Simulation summary

formula & space group & case & functional & calculated smallest direct gap [eV] \\
\hline
ordered Sc$_{0.5}$Al$_{0.5}$N & No. 123 & cell parameters taken from ScGaN$_2$ & PBE0 & 2.694 \\